At the r2SCAN on HSE06 geometries level, Be on Al's site next to Be on Al's site in wurtzite AlN in P63mc (charge -1, spin 1/2, about Cs symmetry, nucleus: N with 4 Al at 1.88 to 1.91 Å, 2.89 Å from the atom with the most spin, mean of 2 alike) (remark: in a test radical the isotropic part was over 25% off the all-electron value) shows an a_iso(¹⁴N) of 4.11 MHz and a ¹⁴N dipolar HFCC A_dip (A∥ = A_iso + 2A_dip) of 2.02 MHz. According to HSE06, B on N's site in BN in F-43m (charge +3, spin 1/2, about C1 symmetry, nucleus: N with 4 B at 1.55 to 1.58 Å, 2.02 Å from the atom with the most spin) (remark: this charge is never the stable one) has an a_iso(¹⁴N) of 30.4 MHz, a ¹⁴N dipolar HFCC A_dip (A∥ = A_iso + 2A_dip) of 6.55 MHz, an e²Qq/h (¹⁴N) of 0.80 MHz, an EFG asymmetry parameter η of 0.44, a Voronoi spin population of the atom of 0.108 electrons and a N_s↑ − N_s↓ in the atom's PAW sphere of 0.011 electrons. At the HSE06 level, a nearest-neighbor N_i–Fe_Ga pair in wurtzite GaN (charge +2, spin 2, about C1 symmetry, nucleus: N with 1 N at 1.18 Å, 1 Fe at 1.96 Å and 1 Ga at 2.00 Å, part of the defect, 1.96 Å from the atom with the most spin) (remark: may be spin-contaminated) shows an a_iso(¹⁴N) of 3.34 MHz, a ¹⁴N dipolar HFCC A_dip (A∥ = A_iso + 2A_dip) of -2.32 MHz, an e²Qq/h (¹⁴N) of 4.31 MHz, an EFG asymmetry parameter η of 0.37, a Voronoi spin population of the atom of -0.172 electrons and a N_s↑ − N_s↓ in the atom's PAW sphere of 0.001 electrons.